compound; space group; system; theory; remark; result
amorphous-phase GeSe; -; reaction Ge-Se + NH3 → Ge-NH2 + H-Se of one molecule with one Ge-Se bond, at one 2.4 Å bond picked as typical, with the attacked Ge bonded to 2 Se and 2 Ge, and the leaving Se to 2 Ge at an angle of 96° to the bond, in the product; r2SCAN+rVV10; "a learned potential made the glass; other bonds change too; the attacked bond doesn't fully break"; "Bader charge of the attacked Ge 0.60 e; Bader charge of the leaving Se -0.18 e; Bader charge of the molecule's N -1.38 e; Bader charge of the transferred H 0.00 e"
P3̅m1 HfS2 with As at 6.2×10²⁰ cm⁻³ on 2.08% of S sites; -; layered bulk crystal, periodic neutral dopants, pristine r2SCAN+rVV10 cell, no SOC; HSE06 on r2SCAN+rVV10 geometries; "not checked against measurements; the valence band edge is ill-defined"; "theoretical mean energy of the lowest minority-spin As p level in the gap (above the valence band edge) 0.040 eV; theoretical bottom of the lowest minority-spin As p level in the gap (above the valence band edge) 0.02 eV; theoretical top of the lowest minority-spin As p level in the gap (above the valence band edge) 0.050 eV; filling of the lowest minority-spin As p level in the gap 100 %; share on As of the lowest minority-spin As p level in the gap 28 %"
hydrogenated amorphous silicon carbonitride (a-SiCN:H, 21 at.% H, Si46N32C26H28 cell); -; reaction Si-H + HCl → Si-Cl + H2 of one molecule with one Si-H bond, for one representative 1.5 Å bond, attacked Si with Si–H 1.50 Å and Si–C 1.82, 1.84 and 1.88 Å, leaving H bonded to 1 Si; r2SCAN+rVV10; "the glass is a bond-switching model; other bonds change too; this glass's gap and easiest reactions may be those of defects"; "zero-point correction to the energy of the molecule beside the bond before it reacts (relative to the free gas and the empty glass) 0.08 eV; zero-point correction to the transition-state energy (relative to the free gas and the empty glass) 0.01 eV"
4H-SiC; -; hydrogen interstitial adjacent to phosphorus incorporated on the carbon sublattice, quasi-cubic (k) C site, total magnetic moment 1 μB for q = +1 and 0 μB for q = 0, metastable configuration for q = +1; DFT-HSE06; "one charge is never the lowest (negative U); such values missed their lab check"; "relaxation energy (charge +1, from the geometry of charge 0) 0.46 eV; Huang Rhys factor (charge +1, from the geometry of charge 0) 6.9; effective phonon energy (charge +1, along the +1/0 configuration coordinate) 61 meV; relaxation energy (charge 0, from the geometry of charge +1) 0.74 eV; Huang Rhys factor (charge 0, from the geometry of charge +1) 8.7; effective phonon energy (charge 0, along the +1/0 configuration coordinate) 82 meV"
zinc-doped ZrO2, antipolar orthorhombic phase (Pbca), 3.12% of cation sites doped, 1.56% of oxygen sites vacant as compensation; -; epitaxially strained to the (001) plane of the polar phase at 0% biaxial strain, in its own lowest-energy orientation, single Zr31ZnO63 SQS; r2SCAN+rVV10; -; "effective coordination number of Zn 5.8; mean bond length of Zn 2.141 Å; effective coordination number of Zr 6.8; mean bond length of Zr 2.144 Å; effective coordination number of O 3.4; mean bond length of O 2.142 Å"
SiO2 on Si3N4; -; "Si atom (bonded to 1 O at 1.79 Å and 4 N at 1.79 to 2.00 Å; bonded to the added O; 3.2 Å into the amorphous Si3N4 from the interface) at interstitial O (charge -2; 2.6 Å into the amorphous Si3N4 from the interface) in a stack"; r2SCAN ΔSCF on HSE06 geometries; "atoms' shifts narrowly missed their lab check; one small model of the interface; the frozen core made Si's shifts 12% too large in test molecules"; core-level Si 2p binding-energy shift (relative to the same atom without the defect) -0.94 eV
gas-phase ligand exchange between Nb(CH3)3F2 and Al(CH3)3 to form Nb(CH3)4F and Al(CH3)2F; -; -; transition-state theory with Eckart tunneling on ωB97M-V//ωB97X-D3(BJ); not checked against measurements; "log10 of the reaction probability per collision (100 °C, high-pressure limit) -8.2; log10 of the reaction probability per collision (200 °C, high-pressure limit) -7.7; log10 of the reaction probability per collision (300 °C, high-pressure limit) -7.3; log10 of the reaction probability per collision (400 °C, high-pressure limit) -7.0"
dangling bond on a silicon atom with two Si and one O nearest neighbors, in the vicinity of the interface of the Si(001)/SiO2/HfO2 stack; -; 0.6 Å into the Si from interface 1, the upper (001) face of Si against SiO2, total charge +1, reaction: Si-H → bare Si + H in a nearby bond; DFT-r2SCAN; "one path at one site in one model; the products have a lower arrangement; only H's modes are counted; the same calculation in HSE06 missed its lab check"; "zero-point correction to the forward barrier (with hydrogen) -0.070 eV; zero-point correction to the forward barrier (with deuterium) -0.049 eV; zero-point correction to the reverse barrier (with hydrogen) -0.068 eV; zero-point correction to the reverse barrier (with deuterium) -0.048 eV; zero-point correction to the reaction energy (with hydrogen) -0.002 eV; zero-point correction to the reaction energy (with deuterium) -0.001 eV"
adsorbed tantalum cluster of 2 atoms on single-layer MoTe2; -; most stable configuration found, no reaction with the surface; DFT-PBEsol; "the same calculation in r2SCAN+rVV10 missed its lab check; a cluster changed between flat and heaped in this method; the heaped form may be barely stable, or a saddle"; "energy per atom relative to the bulk metal 4.63 eV; binding energy per atom against free atoms (positive if bound) 4.31 eV"
hexagonal La2O3; P-3m1; Al on La's site next to Al on La's site, charge 0, atom: O with 2 Al at 1.81 to 1.86 Å and 2 La at 2.56 to 2.57 Å, 1.8 Å from the defect; DFT-r2SCAN; -; "Bader charge of O (ground state) -1.61 e; change in the Bader charge of O (from the perfect crystal) -0.25 e"
wurtzite GaN; No. 186; silicon incorporated on the gallium sublattice adjacent to aluminum incorporated on the gallium sublattice, charge +1, Cs symmetry, local vibrational mode: the 6th highest of 9 found about its light atoms, in a phonon gap; DFT-r2SCAN; further local modes may be missing; "share of the mode's kinetic energy (on an N 1.78 Å from the defect's Si, the 3rd highest in share of 3 such) 0.02; angle of the motion from the c axis (for the defect's Si) 90 degrees"
the aqueous cleavage of the Ge-O bond of GeH(SiH3)2-OH (a cluster model of SiGe) by H2O2 (keeping its O-O bond); -; 3 further explicit waters, etchant at 1 mol/L, direct path with no adduct; ωB97M-V/SMD//B3LYP-D4; "this method missed its lab check; the change with temperature is unreliable"; "Gibbs energy barrier at 80 °C (largest rise from the reactants or any minimum reached first) 98.7 kJ/mol; log10 of the Eyring rate per bond in s⁻¹ (80 °C, 1 mol/L of etchant) -1.7"
monoclinic HfO2; -; scandium incorporated on the hafnium sublattice adjacent to indium incorporated on the hafnium sublattice, charge -1, spin 1/2, about C1 symmetry, nucleus: Hf with 7 O at 2.02 to 2.28 Å, 4.63 Å from the atom with the most spin; r2SCAN on HSE06 geometries; "a lower, rearranged state exists; the isotropic part lacks core polarization"; "isotropic ¹⁷⁷Hf hyperfine coupling a 9.19 MHz; axial ¹⁷⁷Hf hyperfine coupling b (A∥ = a + 2b) 0.97 MHz"
amorphous Al2O3 film on a β-Ga2O3(-201) substrate; -; "O atom (bonded to 3 Al at 1.73 to 1.86 Å; 2.4 Å from the defect's centre; 2.7 Å into the amorphous Al2O3 from the interface) at an O vacancy (charge 0; 4.4 Å into the amorphous Al2O3 from the interface) in a stack"; r2SCAN ΔSCF on HSE06 geometries; "atoms' shifts narrowly missed their lab check; one small model of the interface; the glass has partly ordered"; core-level O 1s binding-energy shift (relative to the same atom without the defect) -0.26 eV
gas-phase addition Mo((CH3)3CN)2Cl2 + N2H4 → Mo((CH3)3CNH)((CH3)3CN)(NH2NH)Cl2; -; -; ωB97M-V//ωB97X-D3(BJ) (ωB97X-V for some structures); -; "Eckart tunneling factor at the highest transition state (100 °C) 7.4; Eckart tunneling factor at the highest transition state (200 °C) 3.1; Eckart tunneling factor at the highest transition state (300 °C) 2.1; Eckart tunneling factor at the highest transition state (400 °C) 1.7"
AlRh; No. 221; magnesium diffusion by exchange with a vacancy, occupying the Rh lattice site, associated with a missing Rh atom; RPBE on r2SCAN geometries; not checked against measurements; solute-vacancy binding energy (positive if they attract) 0.19 eV
Cs/1T-ZrS2 monolayer with one upper-face S monovacancy (one Cs atom, no substrate); -; -; r2SCAN+rVV10; not checked against measurements; "barrier to pass through the sheet from where it lands (from above) 5.41 eV; barrier to pass through the sheet from where it lands (from below) 5.46 eV"
the reaction SiH2Cl2* → SiHCl2* + H* on Si-terminated PtSi(011) (axes b < a < c) precovered with 17.7 Pt per nm²; -; 1.58 nm² cell; harmonic transition-state theory on RPBE//rev-vdW-DF2; -; log10 of the reaction probability per collision from the gas (300 °C) -6.8
[Co(C6H5O7)(H2O)3] = [Co(C6H4O7)(H2O)3]⁻ + H⁺ in aqueous solution; -; ligand, in any protonation state: citrate; PBE0-D3(BJ)/SMD//B3LYP-D4 with no outer waters and a literature proton hydration energy; "the same calculation in ωB97M-V/SMD missed its lab check; the method's mean absolute error on like measurements is 4.1 log units"; pKa at 25 °C 8.8
hydroxylated α-Al2O3(0001) surface bearing 5.1 terminal OH and 5.1 bridging OH per nm²; -; reaction O-H* + AlCl3 → O-AlCl2* + HCl (first ligand exchange), A_cell = 1.37 nm²; RPBE//r2SCAN+rVV10; not checked against measurements; reaction energy (from the separated reactants to the separated products) -0.68 eV
conversion of surface-bound CO to surface C and surface O on rhodium (211) already carrying 9.4 CO per square nanometre; -; slab cell with a surface area of 1.07 nm²; harmonic transition-state theory on optB88-vdW//rev-vdW-DF2; "the same calculation in rev-vdW-DF2 missed its lab check on clean surfaces' barriers; the barrier may be too high, as the path starts above the reactants' lowest state"; "log10 of the forward rate constant in s⁻¹ (200 °C) -15.5; log10 of the forward rate constant in s⁻¹ (300 °C) -10.6; log10 of the forward rate constant in s⁻¹ (400 °C) -7.1; log10 of the backward rate constant in s⁻¹ (300 °C, per site at unit coverages) 0.1; log10 of the reaction probability per collision from the gas (300 °C, if the layer doesn't block it) -14.3"
bare Cu2O(111); -; "Si atom (in Cl2HSi; bonded to H and 2 Cl, and to O of the surface) of reacted SiHCl3 (split into Cl2HSi (on Cu and O) and Cl (on Cu)), coverage 0.81 per nm²"; r2SCAN ΔSCF on r2SCAN+rVV10 geometries; "its lab check passed, but had no case like this; another termination may be more stable; the surface is metastable, as it has a lower form; includes a rearrangement of the slab; other products may be lower; less sure, as electrons probably drifted into a level that the hole pulls down"; core-level Si 2p3/2 binding energy (from the vacuum level of the adsorbate-free surface, calibrated to one measured line) 108.08 eV
gas-phase protonolysis of the hfac ligand of Ir(hfac)(CO)2 by CH3OH, forming Ir(CH3O)(CO)2 and Hhfac; -; Hhfac: hexafluoroacetylacetone (enol), hfac: hexafluoroacetylacetonate; ωB97M-V//ωB97X-D3(BJ); this method missed its lab check on transition metals' reaction enthalpies; "reaction enthalpy at 298 K 152.0 kJ/mol; Gibbs energy of reaction at 100 °C and 1 bar 136.9 kJ/mol; Gibbs energy of reaction at 200 °C and 1 bar 132.7 kJ/mol; Gibbs energy of reaction at 300 °C and 1 bar 128.6 kJ/mol; Gibbs energy of reaction at 400 °C and 1 bar 124.5 kJ/mol"
ZrCpCl3* + AlH3* → ZrCpCl2* + AlH3Cl* over the Al-terminated D0₂₃-ZrAl3(110) slab; -; -; RPBE//rev-vdW-DF2; "the saddle is mainly another motion than the bond's breaking; further bonds break past the saddle"; activation barrier from the separately adsorbed reactants 0.60 eV